Computed values

Task: estimate the r²SCAN result for Ga<sub>2</sub>Nb<sub>2</sub>GeSi (space group Pmma, orthorhombic).
Answer: bulk modulus B 152 GPa

Q: What does r²SCAN give for Cs2NaYH6 (space group Fm-3m)?
A: The bulk modulus B is 18 GPa.

Task: estimate the r²SCAN result for VZrSi (space group I4/mmm, tetragonal).
Answer: bulk modulus B 143 GPa

Task: estimate the r²SCAN result for Ta<sub>4</sub>Zr<sub>3</sub>Y<sub>4</sub>C<sub>8</sub> (space group C2/m, monoclinic).
Answer: bulk modulus B 134 GPa

Q: What does r²SCAN give for Ag<sub>11</sub>Sb (space group C2/m, monoclinic)?
A: The bulk modulus B is 93 GPa.

Task: estimate the r²SCAN result for Mo<sub>2</sub>NbC<sub>2</sub>O<sub>2</sub> (space group P-3m1, trigonal).
Answer: bulk modulus B 102 GPa

Q: What does r²SCAN give for TiB31CN31 (space group R3m)?
A: The bulk modulus B is 374 GPa.

Task: estimate the r²SCAN result for Ga<sub>5</sub>Bi<sub>3</sub>O<sub>12</sub> (space group Ia-3d, cubic).
Answer: bulk modulus B 163 GPa